Simulation summary

formula  space group  case  theory  remark  result
gas-phase reaction YCl3(NMe3) → YCl3 + NMe3  -  -  a collision-limit estimate on ωB97M(2)//PBE0-D3(BJ)  not checked against measurements  upper bound on log10(k∞/s⁻¹) at 200 °C -0.4; upper bound on log10(k∞/s⁻¹) at 300 °C 2.9; upper bound on log10(k∞/s⁻¹) at 400 °C 5.2
Dy2O3  Ia-3  interstitial B  DD-RSH-CAM  a lower state may be missing; the host's gap may be too wide; this method missed its lab check; 4f levels left out  (+3/+2) defect level above the top of the valence band 4.80 eV; (+3/+2) defect level below the bottom of the conduction band 1.93 eV; (+2/+1) defect level above the top of the valence band 5.08 eV; (+2/+1) defect level below the bottom of the conduction band 1.66 eV; (+1/0) defect level above the top of the valence band 5.56 eV; (+1/0) defect level below the bottom of the conduction band 1.17 eV
the aqueous cleavage of the Si-N bond of Si(NH2)3-N(CH3)2 (a cluster model of SiCN) by HF  -  3 further explicit waters, etchant at 1 mol/L, associative path  LC-ωPBE-D3(BJ)/SMD//B3LYP-D4  this method missed its lab check; the change with temperature is unreliable; ωB97M-V's Si-N barriers are far below those from measured etch rates  log₁₀(k_TST/s⁻¹) per bond (80 °C, [etchant] = 1 M) 8.7
amorphous SiO2 with 4.1 OH per 100 Å² of surface  -  reaction O-H* + SiMe3(NHSiMe3) → O-SiMe3* + SiMe3(NH2) (SiMe3(NHSiMe3) = hexamethyldisilazane), cell footprint 1.45 nm², gas pressure set to 10 Pa  transition-state theory on HSE06-D3(BJ)//r²SCAN+rVV10  r2SCAN+rVV10 missed its lab check on sticking probabilities; one patch of a glass that a learned potential made; the reference surface relaxed to a lower form; the slab has a lower form  Arrhenius activation energy for reaction from the adsorbed state (250 °C) 0.69 eV; common logarithm of the forward reaction rate coefficient (per second, from the adsorbed state) at 250 °C 4.8; log kb (base 10, backward reaction, s⁻¹) at 250 °C 3.0; log10 of the reaction probability at 250 °C -2.6
free-standing (110) film of 7 cation layers cut from zinc blende (F-43m) ZnO  -  Miller indices referred to a 4.5 × 4.5 × 4.5 Å cell, clean surface  r²SCAN+rVV10  not checked against measurements  surface excess stress parallel to the cell edge of length 3.21 Å (positive values indicate tension) -1.48 N/m; surface stress ⊥ 3.21 Å cell edge (+ tensile, − compressive) -0.10 N/m; absolute shear surface stress along the 3.21 Å lattice vector 0.00 N/m
Nb4N3  #139  neutral missing niobium atom (v_{Nb})  RPBE on r²SCAN geometries  not checked against measurements  formation energy referenced to bulk Nb 1.45 eV
hydroxylated (-111) face of monoclinic-phase HfO2 bearing 2.3 terminal and 2.3 bridging OH groups per square nanometer  -  N atom (bonded to H and 2 Si, and to Hf of the surface; donating an H bond to O) of intact adsorbed SiMe3(NHSiMe3), coverage = 0.76/nm2  r²SCAN+rVV10  -  bonded N–H distance 1.04 Å; bonded N–Si distance 1.81 Å; N–Hf(surf) bond length 2.46 Å; H···acceptor distance of the hydrogen bond donated to O 2.00 Å; vertical offset Δz from the highest non-H atom of the pre-adsorption surface 0.9 Å
CHCHCHCHCHCH adsorbed on W(110)  -  -  RPBE//rev-vdW-DF2  the same calculation in rev-vdW-DF2 missed its lab check  ΔE_form (ref. CH4(g) and H2(g)) 5.68 eV